Simulation summary

According to PET-OMAD-S (machine-learned potential), MoIr [Pm-3m] has an energy relative to the Pmma structure of 664.3 meV/atom. According to LDA, SnCuPd2 [No. 59] (remark: doubtful: it includes the strain energy of another functional's geometry) has an energy relative to the Pmma structure of -56.34 meV/atom.